Simulation summary

Within HSE06 on r²SCAN geometries, the intrinsic-type stacking fault on the (111) plane of silicon carbide (F-43m) is found to have a step in an electron's potential energy across the fault (going towards the cation face) of 0.254 eV.

Within LDA on r²SCAN geometries, the coherent twin boundary with (111) as the twin plane in aluminum antimonide (F-43m) (a rotation twin, under 2% tensile biaxial strain in the plane) is found to have a step in an electron's potential energy across the fault (going towards the cation face) of 0.008 eV.

The coherent twin boundary with (111) as the twin plane in zinc telluride (F-43m) (a rotation twin) was studied in LDA on r²SCAN geometries, where its step in an electron's potential energy across the fault (going towards the cation face) equals -0.014 eV.

The intrinsic-type stacking fault on the (111) plane of boron nitride (F-43m) was studied in HSE06 on r²SCAN geometries, where its step in an electron's potential energy across the fault (going towards the cation face) equals 0.087 eV.

The deformation-type intrinsic stacking fault (I2) on (0001) in gallium nitride (P63mc) was studied in LDA on r²SCAN geometries, where its step in an electron's potential energy across the fault (going towards the cation face) equals -0.178 eV.

The coherent twin boundary with (111) as the twin plane in gallium phosphide (F-43m) (a rotation twin, under 2% compressive biaxial strain in the plane) was studied in LDA on r²SCAN geometries, where its step in an electron's potential energy across the fault (going towards the cation face) equals -0.016 eV.

Within LDA on r²SCAN geometries, the coherent twin boundary on (111) in InP (F-43m) (a rotation twin, under 2% compressive biaxial strain in the plane) is found to have a step in an electron's potential energy across the fault (going towards the cation face) of 0.000 eV.

Within HSE06 on r²SCAN geometries, the (0001) extrinsic stacking fault in gallium arsenide (P63mc) is found to have a step in an electron's potential energy across the fault (going towards the cation face) of -0.008 eV.